Computed values

According to PBEsol + Landauer transport, interstitial O impurity at the asymmetric Σ75 grain boundary (3 $\bar{4}$ 0)/(2 $\bar{1}$1 10) of bcc Mo, misorientation angle 52.2° (MLFF-screened site, rank 88 out of 142 counting from the most stable, areal solute concentration 0.67 atoms/nm²) (remark: the same calculation in r2SCAN missed its lab check on pure metals' clean boundaries) has a segregation-induced change in GB specific resistance of 0.038 fΩ m², an area-specific resistance of 0.944 fΩ m², a R̄ (incident from (3 $\bar{4}$ 0) grain) of 53.8 %, a R̄ (incident from (2 $\bar{1}$1 10) grain) of 53.1 % and a Landauer–Büttiker conductance per unit area of 0.5662 ×10¹⁵ S/m².

At the LAK + Boltzmann transport with a constant mean free path level, CaMo6S8 (R-3) (r2SCAN structure) (remark: the same calculation in r2SCAN missed its lab check) shows an initial slope dρ_H/dB of the ordinary Hall resistivity for B ∥ a at 295 K (negative if electron-like) of 7.64 ×10⁻¹⁰ m³/C, a low-field ordinary Hall coefficient R$_{H}$ at 295 K for B ∥ c of 6.15 ×10⁻¹⁰ m³/C and an ordinary R$_{H}$ at 295 K (low-field limit, directional average, negative if electron-like) of 7.14 ×10⁻¹⁰ m³/C.

At the rev-vdW-DF2 level, Si(nPr)Cl3 adsorbed on bare Cu(111) (coverage 1.14 per nm², reacted: split into SiC3H7Cl2 (on Cu) and Cl (on Cu), 1 Si-Cl bond opened) (remark: the same calculation in r2SCAN+rVV10 missed its lab check; other products may be lower) shows an adsorption energy with surface reaction, referenced to the gas-phase molecule (exothermic negative) of -1.14 eV.

According to rev-vdW-DF2//r2SCAN+rVV10, the etch step (*Ge)GeCl3 → *GeCl + GeCl2(g) (GeCl2 leaving; once the site has reacted with 2 Cl2) on Si0.5Ge0.5(100)-(2×1), with one Cl on each dimer atom (at a site where one Ge atom starts bonded to Cl at 2.17, Cl at 2.17, Cl at 2.18, Ge at 2.57 Å, 1.22 nm² cell) (remark: r2SCAN+rVV10 missed its lab check on barriers; a lower path may exist; includes the strain of a crowded layer; one random arrangement of the alloy) has an energy barrier of 0.28 eV, a reverse activation barrier relative to the adsorbed products of 0.76 eV and an effective barrier including desorption, defined as the largest rise from any state to a later state of 0.45 eV.

At the r2SCAN+rVV10 level, polar orthorhombic (Pca21) ZrO2 with Ge on 3.12% of the cation sites and uncompensated vacancies on 3.12% of the O sites (stress-free, one quasi-random Zr31GeO62 cell, uniform polarization reversal with oxygen crossing the cation planes, through Pbcm) (remark: this method missed its lab check; real films switch at far lower fields) shows a theoretical intrinsic coercivity from the steepest slope of the polarization-reversal path, forward of 11.5 MV/cm and a homogeneous-switching coercive field from the path's steepest slope, backward of 11.3 MV/cm.

According to ωB97M-V without VV10//ωB97X-D3(BJ), gaseous NbBr (name: niobium monobromide) has an electric dipole moment of 4.23 D.

According to r2SCAN + transition-state theory with r2SCAN vibrations, Si_Nb-V_Nb pair in NbSi$_{2}$ (P6$_{2}$22, No. 180) (remark: this method missed its lab check on diffusion in compounds; a lower path may exist) has a log10 of the defect diffusivity in the basal plane in cm²/s at 300 °C of -39.5.

According to HISS + transition-state theory with a kT/h prefactor, an O vacancy near the interface of Al$_{2}$O$_{3}$ on cation-terminated In$_{0.5}$Ga$_{0.5}$As(001) (0.1 Å into the In0.5Ga0.5As from interface 1, the upper cation-terminated (001) face of In0.5Ga0.5As against Al2O3, total charge +1, reaction: H in the O vacancy → the vacancy + H on a nearby anion) (remark: one path at one site in one model; not checked against measurements) has a log10 of the forward rate constant (s⁻¹) from the ZPE-corrected barrier at 125 °C of -8.1, a log10 of the forward rate constant (s⁻¹) from the ZPE-corrected barrier at 400 °C of 0.7, a log10(k$_{rev}$/s⁻¹) with zero-point energy correction at 125 °C of -8.3 and a log10(k$_{rev}$/s⁻¹) with zero-point energy correction at 400 °C of 0.6.

According to LDA, Er-doped tetragonal (P42/nmc) HfO$_{2}$ with Er on 12.5% of cation sites and compensating vacancies on 3.12% of O sites (0 GPa, Hf$_{28}$Er$_{4}$O$_{62}$ quasirandom supercell, single configuration) (remark: the same calculation in r2SCAN+rVV10 missed its lab check; the tetragonal cell is distorted, and is tetragonal only on average) has a total energy relative to the ferroelectric orthorhombic phase (Pca21) of -18.1 meV per formula unit.

At the r2SCAN+rVV10 level, tellurium-doped o-Hf$_{0.5}$Zr$_{0.5}$O$_{2}$ (Pbcn), dopant content 3.12% of cation sites (0 GPa, Zr$_{16}$Hf$_{15}$TeO$_{64}$ quasirandom supercell, single configuration) shows an average volume per cation of 36.71 Å^3.

According to PBEsol on r2SCAN+rVV10 geometries, Nb-for-Ga substitution at the (21$\bar{3}$0) 180° domain wall of wurtzite-structure GaN (IDB* structure, kink-kink separation 2.5 cells, kink-mediated wall motion using the existing kinks, defect charge state q = +2, areal density 1/(87 Å²) on the wall) (remark: not checked against measurements; uncorrected for its images' field, which can attract the wall) has a binding energy of the defect to the domain wall, positive for attraction of 0.201 eV and an unsigned energy difference of the defect between the two domains of 0.001 eV.

According to ωB97M-V/SMD//B3LYP-D4, the aqueous cleavage of the Si-N bond of SiH(OH)2-NHSiH3 (a cluster model of silicon nitride) by water (helped by H3PO4) (3 further explicit waters, etchant at 1 mol/L, associative path) (remark: this method missed its lab check) has a product complex (PC) electronic energy relative to infinitely separated reactants of -99.3 kJ mol⁻¹.

According to r2SCAN+rVV10, a Cl atom (bonded to Ta, and to Ni of the surface; Cl-Ta 2.39 Å, Cl-surface Ni 2.26 Å) of intact adsorbed TaCl5 on clean NiSi(010) slab (Miller indices referred to the Pnma cell with b shortest) (adsorbed at a surface density of 0.89 × 10¹⁴ per cm²) (remark: the thin slab distorts; the surface is metastable, as it has a lower form; at best metastable, as a reacted form is lower) has a Δz above the uppermost heavy atom of the adsorbate-free surface of 2.6 Å.

At the RPBE-D3//r2SCAN+rVV10 level, ZrCp(NMe2)3 adsorbed on bare Si(100), with buckled dimers (p(2×2)) (coverage 0.85 per nm², intact) (remark: the same calculation in r2SCAN+rVV10 missed its lab check; partly dissociated, with a bond stretched by over 18%) shows an adsorption energy, defined as E(adsorbate/surface) − E(surface) − E(free adsorbate) of -2.81 eV.

At the r2SCAN+rVV10 level, the reaction O-H* + MoCl5 → O-MoCl4* + HCl at a full inhibitor layer of benzotriazole (bound by benzotriazole + OH* → C6H4N3* + H2O; 2.1 per nm²) on amorphous SiO$_{2}$ surface with an OH density of 4.1 nm⁻² (1.45 nm² surface unit cell) (remark: one patch of a glass that a learned potential made; the slab has a lower form) shows a H–Cl distance between the reacting atoms in the transition state of 1.50 Å, a Mo–O distance between the reacting atoms in the transition state of 2.04 Å, a shortest reacting O–H bond distance in the transition-state structure, of 3 of 1.06 Å, a transition-state O···H separation, maximum of 3 reacting pairs of 1.40 Å and a Mo–Cl distance between the reacting atoms in the transition state of 2.56 Å.

At the rev-vdW-DF2//r2SCAN+rVV10 level, the reaction O-H* + MoO2Cl2 → O-MoO2Cl* + HCl at a full inhibitor layer of butyltrihydroxysilane (bound by Si(nBu)(OH)3 + OH* → SiC4H11O3* + H2O; 3.6 per nm²) on amorphous Al$_{2}$O$_{3}$ surface with an OH density of 7.2 nm⁻² (1.11 nm² surface unit cell) (remark: not checked against measurements; from a constrained structure, not a true saddle; one patch of a glass that a learned potential made; the slab has a lower form) shows an apparent barrier (transition state vs. separated reactants) of 0.63 eV and a ΔE‡ (from the adsorbed state) of 1.06 eV.

According to transition-state theory on r2SCAN+rVV10, the reaction [C6H5S]* + HfCl4 → Cl* + [C6H5S]HfCl3 at a full inhibitor layer of benzenethiol (bound by PhSH + OH* → C6H5S* + H2O; 4.2 per nm²), less one molecule per cell, on amorphous HfO2 with 6.7 OH per nm² (1.19 nm² cell, gas at 10 Pa) (remark: not checked against measurements; in the adsorbed product the ligand only bridges to the surface; one patch of a glass that a learned potential made; with estimated vibrations) has an Arrhenius activation energy for product desorption into the gas phase at 250 °C of 0.92 eV, a log₁₀ of the Arrhenius prefactor for desorption of the gaseous reaction product, in s⁻¹, at 250 °C of 20.0 and a decadic logarithm of the rate constant for release of the gaseous product from the surface in s⁻¹ at 250 °C of 11.2.

At the LDA level, polar o-ZrO$_{2}$ co-doped on the cation sublattice with Gd (6.25%) and Ta (6.25%) (0 GPa, Zr$_{28}$Gd$_{2}$Ta$_{2}$O$_{64}$ quasirandom supercell, single configuration) (remark: not checked against measurements) shows a B$_{H}$ of 220 GPa and a shear modulus (Voigt–Reuss–Hill average) of 106 GPa.

According to ωB97M-V/SMD//B3LYP-D4, the fourth transition state in the aqueous cleavage of the Si-Si bond of SiH2(SiH3)-SiH3 (a cluster model of silicon) by HF2⁻ (3 further explicit waters, etchant at 1 mol/L, associative path; at this point: 2 H transfers) has a q$_{IAO}$(central Si) of 0.96 e and an IAO charge on the leaving Si of -0.18 e.

At the ωB97X-D3(BJ) level, the transition state of the gas-phase protolysis Rh(cod)Cp + N2H4 → Rh(NH2NH)(cod) + CpH (singlet path; cod: 1,5-cyclooctadiene) shows a breaking rhodium–carbon bond distance of 2.39 Å, a MBO(Rh–C) for the breaking bond of 0.68, a breaking hydrogen–nitrogen bond distance of 1.58 Å, a MBO(H–N) for the breaking bond of 0.19, a bond-forming Rh···N distance of 2.02 Å and a Rh–N Mayer bond order (forming bond) of 0.74.

According to r²SCAN, a Ga atom (neighbours O at 1.81, 1.91 and 1.96 Å; nearest metal Zn at 3.05 Å; 1.8 Å from the defect) with the most spin in its sphere at an O vacancy (charge +1; the missing O was bonded to 2 Ga and 1 Zn; nearest metals Ga at 1.8 Å, Zn at 2.0 Å, Ga at 2.6 Å, Ga at 3.0 Å and Zn at 3.5 Å) in amorphous phase of InGaZnO$_{4}$ (3 K/ps quench) (remark: not checked against measurements; a learned potential made the glass; this method's Ga and In couplings were 30 to 70% too small in two measured radicals; the isotropic part lacks core polarization; this form is never the stable one in HSE06) has an isotropic hyperfine coupling a$_{iso}$ of gallium-69 of 2638 MHz, a ⁶⁹Ga principal HFCC (smallest in magnitude) of 2565 MHz, a principal ⁶⁹Ga HFCC (middle in magnitude) of 2566 MHz and a ⁶⁹Ga HFC tensor principal value of greatest magnitude of 2781 MHz.

At the r²SCAN level, an In atom (neighbours O at 2.08, 2.16, 2.21, 2.21, 2.22 and 2.22 Å; nearest metal In at 3.28 Å; 2.65 Å from the defect) at interstitial H (charge +1; as a hydroxyl; nearest metals Ga at 2.4 Å, In at 2.6 Å, In at 2.9 Å, Zn at 3.0 Å and Ga at 3.1 Å) in a-InGaZnO (In:Ga:Zn = 2:3:1) (remark: such values missed their lab check, which had only other elements; a learned potential made the glass; includes a lasting rearrangement of the glass) shows a ¹¹⁵In quadrupole coupling C_Q (eQV_zz/h) of -108 MHz and an EFG asymmetry parameter η of 0.56.

At the r2SCAN+rVV10 level, a free-standing (10-10) film of 6 cation layers cut from wurtzite (P63mc) ZnO (2×1 cell, with 1 NH3 taken up on each face per 34 Å² cell) (remark: not checked against measurements; sensitive to the arrangement of H) shows an average bond length of NH$_{3}$ bonded to 1 cation on the surface with the higher vacuum level of 2.06 Å, a mean net charge per NH$_{3}$ from Bader analysis (bound to 1 cation, higher-vacuum-level face) of 0.09 e, a mean bond distance from O to its 3 nearest-neighbor cations at the surface where the vacuum level is higher of 1.92 Å, a Bader charge averaged over O atoms bound to 3 cations on the face of higher vacuum level of -1.25 e, a mean bond distance from O to its 4 nearest-neighbor cations at the surface where the vacuum level is higher of 1.97 Å and a Bader charge averaged over O atoms bound to 4 cations on the face of higher vacuum level of -1.26 e.

At the ωB97X-D3(BJ) level, gaseous ZnCl(OtBu)⁺ (doublet, cation of: (tert-butoxo)chlorozinc) shows a Hirshfeld charge on Zn of 0.70 e, a Hirshfeld charge on Cl of -0.18 e, a Hirshfeld charge of the tert-butoxy group of 0.48 e, an integrated spin density on the Zn atom (Hirshfeld partitioning) of 0.02, an integrated spin density on the Cl atom (Hirshfeld partitioning) of 0.00 and a Hirshfeld spin population on the tert-butoxide ligand of 0.98.